DFT results

## CFICF + F⁻ channel of DEA to gaseous C2F3I, parent molecule: trifluoroiodoethylene
PBE0-D3(BJ)//ωB97X-D3(BJ) results
remark: not checked against measurements
thermodynamic threshold (T = 0 K): 2.07 eV

## amorphous indium gallium zinc oxide with an atomic ratio of In:Ga:Zn = 3:1:1, In atom (bonded to 6 O; 3.90 Å from the defect) at interstitial H (charge +1; as a hydroxyl; nearest metals In at 2.5 Å, Ga at 2.6 Å, In at 2.7 Å, In at 2.7 Å and In at 2.8 Å)
LAK on r2SCAN geometries results
remark: such values missed their lab check, which had only other elements; a learned potential made the glass
¹¹⁵In quadrupolar coupling constant C_Q: 180 MHz

## the gas-phase dissociative ionization e⁻ + SnH3(OiPr) → SnH3⁺ + OiPr + 2 e⁻
PBE0-D3(BJ)//ωB97X-D3(BJ) results
remark: not checked against measurements
thermodynamic threshold (T = 0 K): 10.78 eV

## SO2/(2×2)-O/Ru(0001) with a quarter monolayer of hcp-site O, coverage 0.99 per nm², intact
r2SCAN+rVV10 results
shortest bond from adsorbate S to surface Ru: 2.27 Å
shortest bond from adsorbate O to surface Ru: 2.14 Å
largest S-O bond length change upon adsorption: 0.098 Å